Computed values

[PBEsol+SOC] orthorhombic Na3NpO4 (Fmmm, #69), substitutional F impurity at the O site (site 2 of 3), 1 in 16 (remark: doubtful: the moment doesn't fit the electron count, so bands are partly filled on this k-mesh): net spin moment of the cell = 7.509 μB, largest spin moment on one atom = 2.083 μB, largest orbital moment on one atom, in size = 1.627 μB
[DFT-r2SCAN] triclinic MgCd2SeTe2 (P1, #1), substitutional Sb impurity at the Se site (next to 2 Cd and 2 Mg), 1 in 6: net spin moment of the cell = 1 μB, largest spin moment on one atom = 0.342 μB